| Formula | Space group | Method | Γ-point frequency of the computational cell's topmost phonon branch [cm⁻¹] |
|---|---|---|---|
| CFO$_{3}$Y | No. 189 | r2SCAN+D3(BJ)-ATM | 1504 |